DFT results

Q: What does r2SCAN+rVV10 give for a surface Si atom (bonded to 3 N, and to S of the adsorbate; 1.4 Å below the adsorbate-free surface's top heavy atom) beside reacted atomic S (turned into H2NS (with NH2 from the slab, on Si)) on β-Si3N4(0001) (6.0 NH2/nm², 6.0 NH/nm²) (at a coverage of 0.67/nm²) (remark: other products may be lower)?
A: The shortest bond length Si-N is 1.70 Å, the longest bond length Si-N is 1.73 Å and the bond length Si-S (to the adsorbate) is 2.19 Å.